First-principles data

When trigonal Sn₄S₆TeSe (P3m1, No. 156) is calculated with DFT (r2SCAN) (remark: doubtful: it includes the strain energy of another functional's geometry), the formation energy referenced to the P-3m1 phases of Sn₂S₃Se and Sn₂S₃Te is 2.566 meV atom⁻¹.